Simulation summary

Ga₃PdIr₂ [P4/mmm] / DFT (r2SCAN) / σ_abs/V for a small spherical nanoparticle in water at λ = 400–700 nm 18 μm²/μm³ / σ_abs/V for a small spherical nanoparticle in water at λ = 700–1350 nm 6.5 μm²/μm³
LaScMg4 [F-43m] / DFT (r2SCAN) / density of states at the Fermi energy 0.99 per eV per atom
CaMg4In15 [P4/mmm] / DFT (r2SCAN) / σ_abs/V for a small spherical nanoparticle in water at λ = 400–700 nm 4.9 μm²/μm³ / σ_abs/V for a small spherical nanoparticle in water at λ = 700–1350 nm 0.99 μm²/μm³
Be₂Br₃Cl [Cm] / r²SCAN+rVV10 / number of electrons in occupied 4p states per Br atom 5.2 / occupied Br 4p band centre relative to the VBM -1.58 eV / number of electrons in occupied 3p states per Cl atom 5.3 / occupied Cl 3p band centre relative to the VBM -2.60 eV
Sc5SiSe4 [I4/m] / DFT (r2SCAN) / L* (CIELAB colour) 62 / redness (a*) -5 / yellowness (b*) -1 / colour coordinate C* (CIELAB) 5
Mg4MnPt5 [P4/mmm] / DFT (r2SCAN) / density of states at the Fermi energy 0.22 per eV per atom
La6P3Se2S [C2/m] / r²SCAN+rVV10 / reflectance at a wavelength of 450 nm 28 % / reflectance at a wavelength of 550 nm 22 % / reflectance at a wavelength of 633 nm 13 % / reflectance at a wavelength of 650 nm 11 %
In₂Sr₅Ba₅ [C2/m] / DFT (r2SCAN) / E_form -0.17 eV/atom